We ran PBEsol on rescaled r²SCAN geometries on gold (Fm-3m, #225) (remark: not checked against measurements) and found that its ballistic conductance per cross-sectional area of the bulk crystal for [100] transport at 300 K is 0.883 ×10¹⁵ S/m².
When trimolybdenum silicide (Pm-3n, #223) is calculated with PBEsol + non-self-consistent spin-orbit coupling on rescaled r²SCAN geometries (remark: not checked against measurements), the ballistic conductance per cross-sectional area of the bulk crystal for [111] transport at 300 K is 0.765 ×10¹⁵ S/m².
When aluminum (Fm-3m, #225) is calculated with RPBE on rescaled r²SCAN geometries (remark: not checked against measurements), the ballistic conductance per cross-sectional area of the bulk crystal for [011] transport at 300 K is 1.44 ×10¹⁵ S/m².
We ran PBEsol on rescaled r²SCAN geometries on iridium (Fm-3m, #225) (remark: not checked against measurements) and found that its ballistic conductance per cross-sectional area of the bulk crystal for [001] transport at 300 K is 2.06 ×10¹⁵ S/m².
When zirconium nitride (Fm-3m, #225) is calculated with RPBE on rescaled r²SCAN geometries (remark: not checked against measurements), the ballistic conductance per cross-sectional area of the bulk crystal for [011] transport at 300 K is 1.11 ×10¹⁵ S/m².
We ran RPBE on rescaled PBEsol geometries on platinum (Fm-3m, #225) (remark: not checked against measurements) and found that its ballistic conductance per cross-sectional area of the bulk crystal for [011] transport at 300 K is 2.01 ×10¹⁵ S/m².
When Ta (Im-3m) is calculated with PBEsol + non-self-consistent spin-orbit coupling on rescaled r²SCAN geometries (remark: not checked against measurements), the ballistic conductance per cross-sectional area of the bulk crystal for [011] transport at 300 K is 1.80 ×10¹⁵ S/m².
When MoSi2 (I4/mmm) is calculated with PBEsol on rescaled r²SCAN geometries (remark: not checked against measurements), the ballistic conductance per cross-sectional area of the bulk crystal for [010] transport at 300 K is 0.118 ×10¹⁵ S/m².